Compound & Space group & Case & Theory & Remark & Result \\
\hline
RbMoTeO$_6$ & P312 & - & DFT (LDA) & - & N(E) within ~0.2 eV of E$_F$ 0.214 states/eV per atom \\
RbKLiRhH6 & P3m1 & - & rev-vdW-DF2 & - & cell volume per atom 14.3 Å^3/atom \\
Mg3Zn4S7 & R3m & - & DFT-PBEsol & - & bulk elastic modulus 68 GPa \\
CaGeF$_6$ & Fm$\bar{3}$m & pressure: 4 GPa & DFT (LDA) & - & cell volume per atom 15.1 Å^3/atom \\
AgLi2LaP2 & P-3m1 & -3% uniaxial strain along [0001] & PET-MAD-S 1.6 (machine-learned potential) & - & cell volume per atom 17.8 Å^3/atom \\
InGeSb & P63mc & - & DFT-PBEsol & without LO-TO splitting & highest optical phonon frequency at Γ 170 cm⁻¹ \\
BaSc$_2$O$_2$ & I4/mmm & - & r2SCAN-L & - & computed VBM–CBM gap 0.00 eV \\
SrMgAgSn$_2$ & I$\bar{4}$m2 & - & SevenNet-l3i5 (machine-learned potential) & - & cell volume per atom 27.2 Å^3/atom \\